Simulation summary

With DFT (PBE), we obtain for Fe2Se3 (space group Pmmn) a total magnetic moment per atom of 0.00 μB per atom.
Calculations on CoGeF8 (space group P21/c, monoclinic) with r²SCAN+U (remark: the magnetic order is undecided) yield a total magnetic moment per atom of 0.30 μB per atom.